Calculations on monoclinic SnGeO3 in P21/c, no. 14 with r²SCAN+rVV10 shifted to the HSE06 gap yield a long-wavelength refractive index of 1.90, a high-frequency dielectric constant of 3.62, an optical constant n at 589 nm of 1.97, a long-wavelength birefringence of 0.043, an optical anisotropy Δn (589 nm) of 0.042 and an Abbe number Vd of 18.